Calculations on tetragonal (P42/nmc) Hf0.75Zr0.25O2 doped with 3.12 at.% Ti (cation basis) (0 GPa, Hf23Zr8TiO64 quasirandom supercell, single configuration) with DFT (PBEsol) (remark: the same calculation in r2SCAN+rVV10 missed its lab check; functionals disagree widely) yield an average low-frequency dielectric constant at constant strain of 72.3, an ε_min^S (static, smallest principal value) of 18.9, an intermediate principal component of the static permittivity tensor (clamped) of 98.5 and a maximum principal static dielectric constant, strain-clamped of 99.5.

With r2SCAN meta-GGA, we obtain for tetragonal P42/nmc HfO2 with Sr and Mo substituting 6.25% and 6.25% of the cations, respectively (0 GPa, Hf28Sr2Mo2O64 quasirandom supercell, single configuration) (remark: the same calculation in r2SCAN+rVV10 missed its lab check; the tetragonal cell is distorted, and is tetragonal only on average) an average low-frequency dielectric constant at constant strain of 31.7, an ε_min^S (static, smallest principal value) of 23.6, an intermediate principal component of the static permittivity tensor (clamped) of 32.1 and a maximum principal static dielectric constant, strain-clamped of 39.3.

With r2SCAN meta-GGA, we obtain for vacancy-compensated La-doped Pca2₁ HfO2, La on 12.5% of cation sites and vacancies on 3.12% of O sites ((001) epitaxial film, +2% biaxial strain, alloy modeled by one Hf28La4O62 SQS) (remark: not checked against measurements; the polar phase is strongly distorted) an average low-frequency dielectric constant at constant strain of 27.9, a static dielectric constant perpendicular to the film plane at constant strain of 30.8, a ⟨ε_∞⟩ of 4.60, a long-axis (a) static dielectric constant, strain-clamped of 22.6, a κ along b (static, fixed strain) of 30.3 and a static k value along the polar c axis at fixed strain of 30.8.

Calculations on P21/c Hf0.5Zr0.5O2 with 6.25% of the cations replaced by Pr, charge-balanced by O vacancies at 1.56% site concentration (0 GPa, Hf15Zr15Pr2O63 quasirandom supercell, single configuration) with r²SCAN+rVV10 yield an average low-frequency dielectric constant at constant strain of 18.7, an ε_min^S (static, smallest principal value) of 15.6, an intermediate principal component of the static permittivity tensor (clamped) of 19.5 and a maximum principal static dielectric constant, strain-clamped of 21.1.

With DFT-LDA, we obtain for perovskite CaTiO3 with 1 Bi for Ca and 1 Na for Ca in 8 formula units (lowest arrangement found, stress-free, space group Pm, pseudocubic axes a ≤ b ≤ c, single domain at 0 K and fixed strain) (remark: the same calculation in r2SCAN+rVV10 missed its lab check; the perovskite cell's tilts and polarity may come from its cation order; the cell is polar, so this may be a frozen ferroelectric's response; r2SCAN+rVV10 overestimates undoped CaTiO3's permittivity) an average static dielectric constant of 163, a static κ along the a axis of 171, a static relative permittivity along the b axis of 202 and a c-axis static κ of 115.

With DFT-LDA, we obtain for rutile TiO2 with 2 Ti replaced by Al and 1 by Mo in a supercell of 8 formula units (lowest-energy config. found, zero-stress cell, s.g. Imm2, ideal-rutile axes a ≤ b, monodomain, const. strain, 0 K) (remark: the same calculation in r2SCAN+rVV10 missed its lab check; functionals give different space groups; the cell is polar, so this may be a frozen ferroelectric's response; undoped rutile TiO2 comes out much too soft) an average static dielectric constant of 98.1, a static κ along the a axis of 115, a static relative permittivity along the b axis of 115 and a c-axis static κ of 64.1.

With r²SCAN+rVV10 with PBEsol's Born charges and ε∞, we obtain for perovskite CaTiO3 doped with Bi and K on the Ca site (1 and 1 per 8 formula units, respectively) (lowest-energy ordering among those sampled, stress-free, SG Pmm2, pseudocubic lattice parameters a ≤ b ≤ c, single domain at 0 K under clamped (fixed-strain) conditions) (remark: this method missed its lab check; the perovskite cell's tilts and polarity may come from its cation order; a very soft mode makes the permittivity uncertain along one axis; functionals disagree over twofold along one direction; functionals give different space groups; the cell is polar, so this may be a frozen ferroelectric's response; r2SCAN+rVV10 overestimates undoped CaTiO3's permittivity) an average static dielectric constant of 209, a static κ along the a axis of 152, a static relative permittivity along the b axis of 448 and a c-axis static κ of 28.0.

Calculations on yttrium- and cerium-doped Pca2_1 HfO2 with the two dopants on 6.25% and 3.12% of the cation sites respectively and 1.56% of the O sites vacant for charge compensation (0 GPa, Hf29Y2CeO63 quasirandom supercell, single configuration) with HSE06 hybrid DFT yield an average low-frequency dielectric constant at constant strain of 21.6, a long-axis (a) static dielectric constant, strain-clamped of 19.0, a κ along b (static, fixed strain) of 22.7 and a static k value along the polar c axis at fixed strain of 23.0.

With HSE06 hybrid DFT, we obtain for tetragonal ZrO2 (P42/nmc) in which aluminum takes 6.25% of the metal sites by successively filling neighboring metal planes normal to the polar phase's c axis and is compensated by vacancies at 1.56% of the oxygen positions (Zr30Al2O63 supercell, cell shape and volume relaxed to zero stress) (remark: the same calculation in r2SCAN+rVV10 missed its lab check) an average low-frequency dielectric constant at constant strain of 42.7, an ε_min^S (static, smallest principal value) of 19.4, an intermediate principal component of the static permittivity tensor (clamped) of 52.9 and a maximum principal static dielectric constant, strain-clamped of 55.9.

Calculations on a superlattice of alternating (111) layers of perovskite BaTiO3 and CaTiO3 (1 and 1 cation planes in turn, stress-free, space group R3, pseudocubic axes a ≤ b ≤ c, single domain at 0 K and fixed strain) with DFT (PBEsol) (remark: the same calculation in r2SCAN+rVV10 missed its lab check; the cell is polar, so this may be a frozen ferroelectric's response) yield an average static dielectric constant of 53.7, an out-of-plane static dielectric constant of 59.8, a static κ along the a axis of 53.7, a static relative permittivity along the b axis of 53.7 and a c-axis static κ of 53.7.

Calculations on monoclinic (P21/c) Hf0.5Zr0.5O2 with Sc on 3.12% of the cation sites and F on 1.56% of the anion sites (stress-free, one quasi-random Zr16Hf15ScO63F cell) with r2SCAN meta-GGA yield an average low-frequency dielectric constant at constant strain of 18.7, an ε_min^S (static, smallest principal value) of 15.5, an intermediate principal component of the static permittivity tensor (clamped) of 19.4 and a maximum principal static dielectric constant, strain-clamped of 21.0.

With DFT-LDA, we obtain for monoclinic (P21/c) Hf0.75Zr0.25O2 with Ca on 3.12% of the cation sites and compensating vacancies on 1.56% of the O sites (stress-free, one quasi-random Hf23Zr8CaO63 cell) an average low-frequency dielectric constant at constant strain of 17.7, an ε_min^S (static, smallest principal value) of 14.6, an intermediate principal component of the static permittivity tensor (clamped) of 18.5 and a maximum principal static dielectric constant, strain-clamped of 20.0.

With r²SCAN+rVV10, we obtain for N-substituted m-phase Hf0.5Zr0.5O2 (P21/c) with an anion-site N fraction of 3.12% and a compensating O-vacancy fraction of 1.56% (polar-phase (111) in-plane lattice, ε_∥ = -2%, this phase in its lowest-energy epitaxial orientation, single quasirandom Hf16Zr16O61N2 supercell) (remark: not checked against measurements; the monoclinic phase is strongly distorted) an average low-frequency dielectric constant at constant strain of 21.5, an out-of-plane static dielectric constant at constant strain, long axis about 55° and twofold axis about 55° off the film normal, the normal lying in its acute angle of 20.5, a ⟨ε_∞⟩ of 4.81, an ε_min^S (static, smallest principal value) of 16.5, an intermediate principal component of the static permittivity tensor (clamped) of 21.3 and a maximum principal static dielectric constant, strain-clamped of 26.7.

With r2SCAN meta-GGA, we obtain for polar orthorhombic (Pca21) HfO2 with Ba on 6.25% of the cation sites and W on 6.25% of the cation sites (stress-free, one quasi-random Hf28Ba2W2O64 cell) an average low-frequency dielectric constant at constant strain of 28.1, a long-axis (a) static dielectric constant, strain-clamped of 22.2, a κ along b (static, fixed strain) of 31.9 and a static k value along the polar c axis at fixed strain of 30.3.

With r²SCAN+rVV10, we obtain for monoclinic Hf0.5Zr0.5O2 (P21/c) alloyed with Al and V at 9.38% and 9.38% of the metal sites, respectively (0 GPa, Hf13Zr13Al3V3O64 quasirandom supercell, single configuration) an average low-frequency dielectric constant at constant strain of 20.6, an ε_min^S (static, smallest principal value) of 16.1, an intermediate principal component of the static permittivity tensor (clamped) of 21.9 and a maximum principal static dielectric constant, strain-clamped of 23.9.

Calculations on BaTiO3 (perovskite, 8 f.u. cell, 1 Na in place of Ba, 1 F in place of O) (most favorable arrangement found, cell and ions relaxed, space group P1, pseudo-cubic axes with a ≤ b ≤ c, monodomain fixed-strain response at 0 K) with DFT (PBEsol) (remark: the same calculation in r2SCAN+rVV10 missed its lab check; a very soft mode makes the permittivity uncertain along one axis; functionals disagree over twofold along one direction; functionals give different space groups; the cell is polar, so this may be a frozen ferroelectric's response) yield an average static dielectric constant of 240, a static κ along the a axis of 640, a static relative permittivity along the b axis of 50.2 and a c-axis static κ of 33.5.

Calculations on the P21/c monoclinic phase of ZrO2 with Sn dopants occupying 6.25% of cation sites (polar-phase (111) in-plane lattice, ε_∥ = +2%, this phase in its lowest-energy epitaxial orientation, single quasirandom Zr30Sn2O64 supercell) with DFT-LDA (remark: not checked against measurements) yield an average low-frequency dielectric constant at constant strain of 20.5, an out-of-plane static dielectric constant (constant strain, long axis ~55° and twofold axis ~55° from the film normal, normal inside the obtuse angle) of 21.0, a ⟨ε_∞⟩ of 5.45, an ε_min^S (static, smallest principal value) of 17.7, an intermediate principal component of the static permittivity tensor (clamped) of 21.4 and a maximum principal static dielectric constant, strain-clamped of 22.6.